DFT results

According to r²SCAN+rVV10, SnPd2BaSe4 in I-42m, No. 121 has an EFG tensor eigenvalue V_zz for Se of -31.4 ×10²¹ V/m² and a (V_xx − V_yy)/V_zz at the Se site of 0.44. At the r²SCAN+rVV10 level, C34H30N2NiO12 in P-1, No. 2 shows a net spin moment of 0.03 Bohr magnetons per atom. At the r²SCAN level, Rb2OsF6 in P-3m1 shows a cohesion energy calculated with SO coupling of 4.16 eV atom⁻¹. At the r²SCAN level, InNi6Mg5 in Cmmm, No. 65 shows a ρλ along the worst axis of 13.3 ×10⁻¹⁶ Ω m² and a degree of spin polarization of the current of 49 %. At the r²SCAN+rVV10 level, C14H10Br2Cu2N4 in P21/c, No. 14 shows a Bader partial charge averaged over Cu sites of 0.71 e, a Bader partial charge averaged over C sites of 0.14 e, a Bader partial charge averaged over N sites of -0.76 e, a Bader partial charge averaged over H sites of 0.09 e and a Bader partial charge averaged over Br sites of -0.63 e. At the r²SCAN+rVV10 level, YSrTlCl6 in P-31c, No. 163 shows an electron density-of-states effective mass of 3.4 m0, an effective conduction band density of states (300 K) of 1.6e+20 cm⁻³, a splitting between the lowest and second-lowest conduction bands of 0.03 eV, a hole eff. mass of 0.97 m0, a density of states effective mass of holes of 0.93 m0 and a 300 K effective density of valence-band states N_V of 2.2e+19 cm⁻³. At the r²SCAN level, Ga8Ir3Ho3 in Immm, No. 71 shows an ω_p of 2.92 eV, an RMS Fermi velocity of 3.63 ×10⁵ m/s, a ρ_0λ product of 23.1 ×10⁻¹⁶ Ω m², a ħω_p,min of 2.20 eV, a plasma frequency along the direction where it is highest of 3.24 eV and a resistivity–mean free path product along the best axis of 19.1 ×10⁻¹⁶ Ω m². At the r²SCAN+rVV10 level, BaSrIr2Si2 in P4mm shows an average Bader volume of Ba of 35.0 Å^3, an average Bader volume of Sr of 28.5 Å^3, an average Bader volume of Ir of 22.6 Å^3 and an average Bader volume of Si of 23.3 Å^3. According to r²SCAN+rVV10, Mg2CaI6 in C2/m, No. 12 has a conduction-band effective mass along b of 0.59 m0, an electron effective mass along an axis tilted 17 degrees from [101] of 1.2 m0 and an electron effective mass along an axis tilted 8 degrees from [10−1] of 3.8 m0. At the r²SCAN+U+rVV10 level, Co(SO4)2 in C2/m shows a Bader partial charge averaged over Co sites of 1.71 e, a Bader partial charge averaged over S sites of 3.99 e and a Bader partial charge averaged over O sites of -1.21 e. At the r²SCAN level, Cd2P3Cl in C2/c, No. 15 shows an EFG tensor eigenvalue V_zz for Cd of -15.7 ×10²¹ V/m², a (V_xx − V_yy)/V_zz at the Cd site of 0.83, an EFG tensor eigenvalue V_zz for Cl of -6.56 ×10²¹ V/m², a (V_xx − V_yy)/V_zz at the Cl site of 0.01, an absolute value of the nuclear quadrupole coupling constant of chlorine of 13.0 MHz and a highest pure quadrupole resonance frequency of chlorine of 6.48 MHz. According to r²SCAN, BiZr6Sb in Pm-3, No. 200 has a λ_dip (reflectance) of 410 nm and a dip reflectivity R_dip of 42 %. At the r²SCAN+rVV10 shifted to the HSE06 gap level, NpTmTl2Se4 in P2/m, No. 10 shows a b-axis refractive index at 589 nm of 2.63, a refractive index along c* at a wavelength of 589 nm of 2.94 and a refractive index n_a at 589 nm of 3.11. According to r²SCAN, BeAcCeN3 in P21/m, No. 11 has an electron density-of-states effective mass of 1.2 m0, an effective conduction band density of states (300 K) of 3.2e+19 cm⁻³, a splitting between the lowest and second-lowest conduction bands of 0.22 eV, a hole eff. mass of 1.2 m0, a density of states effective mass of holes of 2.6 m0 and a 300 K effective density of valence-band states N_V of 1e+20 cm⁻³. According to r²SCAN, Cr2(CN2)3 in R-3c has an electron effective mass m* of 2.50 m0. According to r²SCAN, BaCa2LaRu in P4/mmm has a compression modulus of 29 GPa. According to HSE06, Cd4SF6 in P42/nmc, No. 137 has a theoretical minimum direct band gap of 3.37 eV and a theoretical E_g (with SOC) of 3.36 eV. According to r²SCAN, Pt2YSrAs2 in P63/mmc, No. 194 has an elastic shear modulus of 38.4 GPa, a Young's modulus (Y) of 102 GPa, a Poisson's ratio of 0.32, a crystallographic density D_x of 9.01 g/cm3, a bulk modulus under hydrostatic loading of 89.0 GPa and a Ranganathan–Ostoja-Starzewski anisotropy index of 0.47. At the r²SCAN + SOC level, C14H16N2O3S in Pc, No. 7 shows a hole-band spin splitting of 0.00 meV and a conduction-band spin splitting of 0.00 meV. At the r²SCAN level, MgSc2Se3 in Immm shows an EFG tensor eigenvalue V_zz for Mg of -0.09 ×10²¹ V/m², a (V_xx − V_yy)/V_zz at the Mg site of 0.97, an absolute value of the nuclear quadrupole coupling constant of magnesium of 0.443 MHz, a highest pure quadrupole resonance frequency of magnesium of 0.118 MHz, an EFG tensor eigenvalue V_zz for Sc of 0.32 ×10²¹ V/m² and a (V_xx − V_yy)/V_zz at the Sc site of 0.94. According to r²SCAN+rVV10, Rb2PrTmS4 in P2/m has an electron effective mass m* of 0.57 m0. According to r²SCAN, ordered Zn7Ga0.5Al0.5 in P4/mmm, No. 123 has a mean imaginary dielectric constant ε₂ due to interband transitions at wavelengths of 800 to 2500 nm of 28. According to r²SCAN+rVV10, C16H28Cu4I4N4O2S2 in P-1, No. 2 has a B/G of 2.23, a longitudinal sound velocity of 2.90 km s⁻¹, a transverse speed of sound of 1.53 km s⁻¹, a v_m of 1.72 km s⁻¹, a T_D of 224 K and a minimum lattice thermal conductivity of 0.64 W/m·K. According to r²SCAN+rVV10, In3Se2 in Fdd2, No. 43 has an ω_p of 2.43 eV, an RMS Fermi velocity of 6.20 ×10⁵ m/s, a ρ_0λ product of 53.2 ×10⁻¹⁶ Ω m², a ħω_p,min of 1.98 eV, a plasma frequency along the direction where it is highest of 2.94 eV and a resistivity–mean free path product along the best axis of 40.5 ×10⁻¹⁶ Ω m².